Within rev-vdW-DF2, Ge3SSe5 in P31m (at the lattice parameters of Pt3SSe5) is found to have a density of states within about 0.2 eV of the Fermi level of 0.421 states/eV per atom.
Rh4Ga3Ge in R3 (on the lattice of Co4Ga3Ge) was studied in r2SCAN, where its density of states within about 0.2 eV of the Fermi level equals 0.446 states/eV per atom.
Within PBEsol, Co5Ir in P4/mmm is found to have a density of states within about 0.2 eV of the Fermi level of 1.302 states/eV per atom, a spin polarisation near the Fermi level of -39.68 % and a largest spin moment on one atom of 1.661 μB.
Within r2SCAN, TiOsFeAl in F-43m ((001) plane strained biaxially by +3.6%, remaining dimensions unchanged) (remark: doubtful: the cells may be in different spin or electronic states, so their differences needn't come from the stated change) is found to have a density of states within about 0.2 eV of the Fermi level of 0.959 states/eV per atom, a largest spin moment on one atom of 2.373 μB and a mean in-plane stress, positive in tension of 8.605 GPa.
TaNbW6 in Cmmm was studied in TM (remark: doubtful), where its density of states within about 0.2 eV of the Fermi level equals 0.315 states/eV per atom.
BaZn2Si in Pmmn was studied in BEEF-vdW, where its density of states within about 0.2 eV of the Fermi level equals 0.405 states/eV per atom and its energy relative to the R3m structure equals -9.41 meV/atom.
CrNi3 in Pmmm was studied in TM, where its density of states within about 0.2 eV of the Fermi level equals 1.160 states/eV per atom, its mean Fermi velocity equals 2.578 10⁵ m/s, its spin polarisation near the Fermi level equals 18.18 % and its largest spin moment on one atom equals 0.755 μB.
Within PBEsol, Al5PAs4 in R-3m (+2.4% uniaxial strain along [0001]) is found to have a density of states within about 0.2 eV of the Fermi level of 0.349 states/eV per atom, an energy relative to the unstrained cell of 2.447 meV/atom and a uniaxial stress, positive in tension of 1.989 GPa.
Within r2SCAN, CoCuAl2 in I4/mmm (+2% uniaxial deformation along [110], cell otherwise fixed) is found to have a density of states within about 0.2 eV of the Fermi level of 0.477 states/eV per atom, an energy relative to the unstrained cell of 3.300 meV/atom and a uniaxial stress, positive in tension of 4.222 GPa.
Ti5VSn2O2 in Amm2 (external pressure of 9 GPa) was studied in rMS-RPBEl, where its density of states within about 0.2 eV of the Fermi level equals 0.626 states/eV per atom.
Au3Pd in I4/mmm (at the lattice parameters of Au3Cu) was studied in HSE06, where its density of states within about 0.2 eV of the Fermi level equals 0.245 states/eV per atom, its shear modulus (Hill average) equals 37.16 GPa, its Young's modulus (Hill average) equals 104.4 GPa, its elastic constant C11 equals 210.8 GPa, its elastic constant C12 equals 177.1 GPa and its elastic constant C13 equals 165.7 GPa.
Within LDA, NbWPtCu in Pmm2 is found to have a density of states within about 0.2 eV of the Fermi level of 0.685 states/eV per atom and a mean Fermi velocity of 3.918 10⁵ m/s.